Simulation summary

When the F atom at the [1-100]-axis symmetric tilt grain boundary on the (11-23) plane of hcp Ru (1 solute atom per 0.83 nm²) is calculated with PBEsol (remark: the same calculation in r2SCAN missed its lab check), the ΔE_seg for the most stable segregation site, bulk Ru substitutional reference (negative = attractive) is -2.08 eV.

We ran rev-vdW-DF2 on S impurity at the coincidence-matched Ru(0001)/bilayer-graphene heterointerface (one solute in every 0.82 nm², 13:16 surface cells coincident, 13.9° twist, graphene lattice strained by -1% and -1%) (remark: not checked against measurements; an idealized interface, with no sites tried inside the graphene) and found that its ΔE_seg for the most stable segregation site, bulk Ru substitutional reference (negative = attractive) is -2.45 eV.